r2SCAN with HSE06 band edges run on Ag₂Mo₂O₇ (space group P-1), V_O center, 2i site at (0.17, 0.05, 0.67), in equilibrium with the host's decomposition products (remark: further charges may be stable) finished: E_f(q = +2, EF = E_VBM) = -1.15 eV, E_f(q = +1, EF = E_VBM) = 0.68 eV
r2SCAN+rVV10 with HSE06 band edges run on Ba₃TiS₅ (space group I4/mcm), La_Ba center, Wyckoff position 8h (0.16, 0.66, 0), at the chemical potential limit most favourable to the defect (remark: further charges may be stable) finished: defect formation enthalpy with the Fermi energy at midgap = -0.30 eV
r2SCAN+rVV10 run on V₂Se₃S (space group Pm) finished: net magnetic moment of the monolayer = 2.16 μB per formula unit, out-of-plane distance between a layer's outermost nuclei = 3.11 Å, stacking period per layer in the parent crystal = 5.91 Å, closest atomic contact between neighboring layers = 3.44 Å
HSE06 run on wurtzite AlN (space group P63mc), Ta on Al's site finished: full width at half maximum of the emission band at 300 K for hole capture at charge +1 = 0.64 eV
HSE06 run on rhombohedral GeTe, I_Te center (remark: further charges may be stable) finished: ε(0/+) − Ev = 0.73 eV, Ec − ε(0/+) = 0.00 eV
r²SCAN run on UFe₈Al₄ (100) (space group I4/mmm), outermost layer UFe₂Al₂, subsurface Al finished: WF = 3.94 eV
r2SCAN with HSE06 band edges run on MgGeTeO₆ (space group P-31c), N_O center finished: ZPL (h⁺ capture at q = -1) = 3.17 eV, relaxation energy E_rel (hole capture, initial charge -1) = 1.16 eV, mean phonon energy of the q → q + 1 hole-capture transition with q = -1 = 67 meV, Huang–Rhys factor (lower bound) for hole capture in the -1 charge state = 17.2, classical hole capture barrier (q = -1) = 0.88 eV, luminescence peak if a centre of charge -1 captures a hole radiatively = 2.01 eV
r2SCAN+U run on Mg₆NiO₈ (space group Fm-3m), neutral V_Mg center, Mg-rich growth conditions finished: formation energy = 9.30 eV